{"formula": "SrPbHf2Si6O18", "sg": "P312", "xc": "DFT (LDA)", "remark": "doubtful: it includes the strain energy of another functional's geometry", "energy of mixing from PbHfSi3O9 and SrHfSi3O9 in the P-6c2 structure [meV/atom]": -0.158}